{"compound": "Fe4N", "space_group": "Pm-3m, no. 221", "measured": "ordered moment 3 μB (perovskite type, for Fe, Fe(e) site)", "method": "r²SCAN+rVV10", "density of states within about 0.2 eV of the Fermi level [states/eV per atom]": 0.581, "spin polarisation near the Fermi level [%]": -64.49, "largest spin moment on one atom [μB]": 3.021}
{"compound": "SeTeZr", "system": "nanosheet, at the lattice parameters of MoSeTe", "method": "DFT (LDA)", "density of states within about 0.2 eV of the Fermi level [states/eV per atom]": 1.045}
{"compound": "NbNBr", "space_group": "Pmn21", "system": "+1% uniaxial strain along [100]", "method": "rev-vdW-DF2", "density of states within about 0.2 eV of the Fermi level [states/eV per atom]": 0.477, "energy relative to the unstrained cell [meV/atom]": 0.981, "uniaxial stress, positive in tension [GPa]": 1.357}
{"compound": "CdGeNa2", "space_group": "F-43m, no. 216", "method": "DFT (LDA)", "density of states within about 0.2 eV of the Fermi level [states/eV per atom]": 0.099, "shear modulus (Hill average) [GPa]": 18.99, "Young's modulus (Hill average) [GPa]": 48.95, "elastic constant C11 [GPa]": 53.85, "elastic constant C12 [GPa]": 31.09, "elastic constant C44 [GPa]": 26.75}
{"compound": "CuPt-ordered AsIn2Sb", "method": "DFT-PBEsol", "remark": "doubtful", "density of states within about 0.2 eV of the Fermi level [states/eV per atom]": 0.035}
{"compound": "ScTe", "space_group": "P63/mmc", "method": "AM05", "remark": "doubtful: the average over energy may be far from the value at the Fermi level itself, and can even change the other way", "density of states within about 0.2 eV of the Fermi level [states/eV per atom]": 0.567}
{"compound": "C4HfMoTi2", "space_group": "P2/m, no. 10", "method": "DFT-r2SCAN", "density of states within about 0.2 eV of the Fermi level [states/eV per atom]": 0.365}
{"compound": "γ-CuTi", "space_group": "P4/nmm, no. 129", "system": "-1% uniaxial deformation along [001]", "method": "DFT-PBE", "density of states within about 0.2 eV of the Fermi level [states/eV per atom]": 0.610, "mean Fermi velocity [10⁵ m/s]": 3.624, "energy relative to the unstrained cell [meV/atom]": 0.597, "uniaxial stress, positive in tension [GPa]": -1.149}
{"compound": "Co", "space_group": "I4/mmm, no. 139", "measured": "Co (P63/mmc): ordered moment 1.72 μB (for Co, 0 K, neutron diffraction)", "method": "DFT-r2SCAN", "density of states within about 0.2 eV of the Fermi level [states/eV per atom]": 0.945, "mean Fermi velocity [10⁵ m/s]": 4.635, "spin polarisation near the Fermi level [%]": -74.04, "largest spin moment on one atom [μB]": 1.929}
{"compound": "N3TiZr2", "space_group": "P-3m1, no. 164", "method": "AM05", "density of states within about 0.2 eV of the Fermi level [states/eV per atom]": 0.355}
{"compound": "HMn2N", "space_group": "R-3m, no. 166", "method": "DFT-PBEsol", "density of states within about 0.2 eV of the Fermi level [states/eV per atom]": 0.477, "mean Fermi velocity [10⁵ m/s]": 3.006, "spin polarisation near the Fermi level [%]": -17.19, "largest spin moment on one atom [μB]": 1.806}
{"compound": "BiCuOTe", "space_group": "P4/nmm, no. 129", "system": "+1% (001) biaxial strain", "method": "DFT (LDA)", "density of states within about 0.2 eV of the Fermi level [states/eV per atom]": 0.102}
{"compound": "MgSe6Sr2W", "space_group": "I4/m, no. 87", "method": "DFT-PBEsol", "remark": "doubtful", "density of states within about 0.2 eV of the Fermi level [states/eV per atom]": 0.310}
{"compound": "PtPdNi2Si4", "space_group": "Pm", "method": "DFT-r2SCAN", "density of states within about 0.2 eV of the Fermi level [states/eV per atom]": 0.309}
{"compound": "CoCu6Pt", "space_group": "P-6m2, no. 187", "system": "+0.75% (0001) biaxial strain", "method": "DFT-PBE", "density of states within about 0.2 eV of the Fermi level [states/eV per atom]": 0.823, "spin polarisation near the Fermi level [%]": -61.75, "largest spin moment on one atom [μB]": 1.587, "energy relative to the unstrained cell [meV/atom]": 1.114, "mean in-plane stress, positive in tension [GPa]": 2.129}
{"compound": "As2MnNb", "space_group": "P-3m1, no. 164", "system": "-1% (0001) biaxial strain", "method": "DFT (LDA)", "density of states within about 0.2 eV of the Fermi level [states/eV per atom]": 0.592, "mean Fermi velocity [10⁵ m/s]": 2.927, "spin polarisation near the Fermi level [%]": -14.39, "largest spin moment on one atom [μB]": 2.008}
{"compound": "CGePbSn", "space_group": "R3m, no. 160", "method": "DFT-PBEsol", "density of states within about 0.2 eV of the Fermi level [states/eV per atom]": 0.295}
{"compound": "CoCuHg2", "space_group": "P4/mmm, no. 123", "method": "LAK", "density of states within about 0.2 eV of the Fermi level [states/eV per atom]": 0.648, "mean Fermi velocity [10⁵ m/s]": 3.828, "spin polarisation near the Fermi level [%]": -60.25, "largest spin moment on one atom [μB]": 1.929}
{"compound": "Sr2RhO4", "space_group": "I4/mmm", "method": "DFT-r2SCAN", "density of states within about 0.2 eV of the Fermi level [states/eV per atom]": 0.302, "spin polarisation near the Fermi level [%]": -86.74, "largest spin moment on one atom [μB]": 0.728}
{"compound": "AgCuSe3Sn", "space_group": "Cm, no. 8", "system": "+1.5% uniaxial deformation along [100]", "method": "DFT-r2SCAN", "remark": "doubtful", "density of states within about 0.2 eV of the Fermi level [states/eV per atom]": 0.048}
{"compound": "Pt4Ni2Ge2Si", "space_group": "Amm2", "system": "-3% biaxial strain in the (001) plane", "method": "DFT-PBE", "density of states within about 0.2 eV of the Fermi level [states/eV per atom]": 0.230}
{"compound": "fluorite H2Hf", "method": "DFT-PBE", "density of states within about 0.2 eV of the Fermi level [states/eV per atom]": 0.412, "mean Fermi velocity [10⁵ m/s]": 2.804}
{"compound": "BiN2Th2", "space_group": "I4/mmm, no. 139", "system": "at a pressure of 1 GPa", "method": "DFT (LDA)", "density of states within about 0.2 eV of the Fermi level [states/eV per atom]": 0.170}
{"compound": "N3Ta2V", "space_group": "P-6, no. 174", "method": "DFT (LDA)", "remark": "doubtful", "density of states within about 0.2 eV of the Fermi level [states/eV per atom]": 0.186}